We ran r2SCAN on diffusion of the Si self-interstitial along the (114)[1-10] symmetric tilt grain boundary in C11b MoSi2 (remark: not checked against measurements) and found that its migration barrier in the easiest direction minus the bulk's, plus the segregation energy is -3.21 eV.